Computed values

crystal; space group; case; method; mean atomic volume [A^3/atom]
Sc2SnN3; No. 71; -; DFT-PBEsol; 12.1
Li2TlAlSe2S2; No. 5; -; DFT-HSE06; 23.1
Be4ZnS5; No. 160; -; DFT-r2SCAN; 15.4
V6CrMo3; No. 38; -; PET-OMat-S (machine-learned potential); 13.9
Pt2CuGa; No. 47; -; WC; 14.0
GaBNAs; No. 26; -; BEEF-vdW; 13.2
PdAu3Zn4; No. 123; -; PET-OMAD-S (machine-learned potential); 14.9
NaBaScWO6; F-43m; -; vdW-DF2; 13.9
MgZnCd5Te7; Cm; at 2 GPa; DFT-PBEsol; 31.7
Sn3SbO4F3; R3; -; DFT-r2SCAN; 17.9
TiIr2In; No. 225; -; DFT (LDA); 15.2
LaYPS; No. 160; -; PET-OMAD-S (machine-learned potential); 23.4
Ti2B; R3m; -; SevenNet-l3i5 (machine-learned potential); 12.7
Sr2Bi2O7; No. 74; -2.4% strain applied along the [001] axis; DFT-HSE06; 14.8
In7N2P5; R3m; -; DFT-r2SCAN; 22.7
ScBr2Cl; C2/m; -; DFT (LDA); 27.0
ordered Mg0.25Zn0.75O; No. 65; -; vdW-DF-cx; 9.8
Tc2As3P5; P1; -; DFT-HSE06; 16.9
Hf2SnSe6; R-3; -; DFT (LDA); 24.0
BaCuNiGa; No. 160; -; GAM; 23.9
NaSr2InBr6; No. 146; -; r²SCAN+D3(BJ)-ATM; 35.9
FeGa2; No. 70; -; DFT-HSE06; 12.7
CoAl2; No. 225; -; DFT (LDA); 14.3
Sr3SSe2; No. 164; +1% strain applied along the [1-100] axis; DFT-r2SCAN; 29.9